| Formula | Symmetry | System | Method | Remark | ZPL energy for electron capture by the -2 charge state [eV] | dFC (electron capture, initial charge state -2) [eV] | Mean phonon energy Eph for capture of an electron by the -2 charge state [meV] | S (Huang–Rhys, lower bound) for e⁻ capture at q = -2 | Classical barrier for nonradiative electron capture in the -2 charge state [eV] |
|---|---|---|---|---|---|---|---|---|---|
| Cu2ScInO4 | P-3m1, no. 164 | point defect V_{In} | r2SCAN with HSE06 band edges | further charges may be stable | 0.97 | 0.53 | 63 | 8.4 | 0.09 |